Simulation summary

crystal & symmetry & case & functional & result \\
\hline
dilithium cyanamide & R$\bar{3}$m & - & r²SCAN & computed direct gap E$_g$,dir 4.808 eV \\
SnSi$_5$ & I$\bar{4}$m2 & at 3 gigapascals & SCAN0 & computed direct gap E$_g$,dir 1.712 eV \\
MgCa$_2$Se$_3$ & P$\bar{3}$m1 & - & HSE & computed direct gap E$_g$,dir 3.681 eV \\
Mg$_3$HgO$_4$ & P$\bar{4}$m2 & - & HSEsol+SOC & computed direct gap E$_g$,dir 1.972 eV; directionally averaged hole effective mass (harmonic mean) 1.840 m0 \\
Ba4BiAsO8 & Cmmm & -0.75% uniaxial strain along [100] & HISS+SOC & computed direct gap E$_g$,dir 3.635 eV; energy relative to the unstrained structure 0.402 meV/atom; σ$_{uniaxial}$ (tensile > 0) -1.056 GPa \\
Cd5MgS5Se & P3m1 & - & HSE & computed direct gap E$_g$,dir 2.354 eV \\
GeH3Cl & Cmc21 & at 6 GPa & HSE06+D3 & computed direct gap E$_g$,dir 5.988 eV \\
BaSrHf2O6 & R3 & - & GGA-PBEsol & computed direct gap E$_g$,dir 4.538 eV \\